First-principles data

chlorine(V) fluoride in I4, #79 by r2SCAN -> volume 14.6 Å³/atom
Tb4AsTe3 in I4/mmm by r2SCAN+rVV10 -> density 8.10 g/cm³, energy above competing phases 46 meV/atom, states at Fermi level 0.39 per eV per atom